With optB88-vdW//rev-vdW-DF2, we obtain for HI adsorbed on the Mo (111) facet (remark: the same calculation in rev-vdW-DF2 missed its lab check on binding energies) a harmonic free energy of adsorption at 10 Pa (200 °C) of 0.31 eV, a harmonic free energy of adsorption at 10 Pa (300 °C) of 0.53 eV and a harmonic free energy of adsorption at 10 Pa (400 °C) of 0.75 eV.
With r2SCAN+rVV10//rev-vdW-DF2, we obtain for AlH2Cp adsorbed on Al/Rh-terminated RhAl(110) (remark: the same calculation in rev-vdW-DF2 missed its lab check on binding energies; some starts fell apart, so it may be short-lived) a harmonic free energy of adsorption at 10 Pa (200 °C) of -2.36 eV, a harmonic free energy of adsorption at 10 Pa (300 °C) of -2.06 eV and a harmonic free energy of adsorption at 10 Pa (400 °C) of -1.76 eV.
With r2SCAN+rVV10//rev-vdW-DF2, we obtain for Al3Sc(111) slab with Al/Sc termination carrying adsorbed Al(acac)I2 (acac: acetylacetonate) (remark: the same calculation in rev-vdW-DF2 missed its lab check on binding energies) a harmonic free energy of adsorption at 10 Pa (200 °C) of -0.78 eV, a harmonic free energy of adsorption at 10 Pa (300 °C) of -0.47 eV and a harmonic free energy of adsorption at 10 Pa (400 °C) of -0.15 eV.
With rev-vdW-DF2, we obtain for cyclo[CH(CH2CH3)CH2CH2CH2CH2] adsorbed on Si-terminated NiSi2(111) (remark: this method missed its lab check on binding energies) a harmonic free energy of adsorption at 10 Pa (200 °C) of 0.72 eV, a harmonic free energy of adsorption at 10 Pa (300 °C) of 0.97 eV and a harmonic free energy of adsorption at 10 Pa (400 °C) of 1.22 eV.
Calculations on AlHF2/RuAl(100) (Al-terminated) with rev-vdW-DF2 (remark: this method missed its lab check on binding energies) yield a harmonic free energy of adsorption at 10 Pa (200 °C) of -1.08 eV, a harmonic free energy of adsorption at 10 Pa (300 °C) of -0.81 eV and a harmonic free energy of adsorption at 10 Pa (400 °C) of -0.54 eV.
Calculations on CH3C(CH2)CH3 on Si-terminated hexagonal MoSi2(10-11) with rev-vdW-DF2 (remark: this method missed its lab check on binding energies) yield a harmonic free energy of adsorption at 10 Pa (200 °C) of 0.05 eV, a harmonic free energy of adsorption at 10 Pa (300 °C) of 0.33 eV and a harmonic free energy of adsorption at 10 Pa (400 °C) of 0.60 eV.
Calculations on Al(N(CH3)2)2Cl adsorbed on Al-terminated Al3Ti(110) with r2SCAN+rVV10//rev-vdW-DF2 (remark: the same calculation in rev-vdW-DF2 missed its lab check on binding energies) yield a harmonic free energy of adsorption at 10 Pa (200 °C) of -1.42 eV, a harmonic free energy of adsorption at 10 Pa (300 °C) of -1.10 eV and a harmonic free energy of adsorption at 10 Pa (400 °C) of -0.78 eV.
With RPBE//rev-vdW-DF2, we obtain for the CH3NH2–NiSi(010) adsorption system (nickel/silicon surface termination, Miller indices in the b < a < c setting) (remark: the same calculation in rev-vdW-DF2 missed its lab check on binding energies) a harmonic free energy of adsorption at 10 Pa (200 °C) of 0.54 eV, a harmonic free energy of adsorption at 10 Pa (300 °C) of 0.79 eV and a harmonic free energy of adsorption at 10 Pa (400 °C) of 1.03 eV.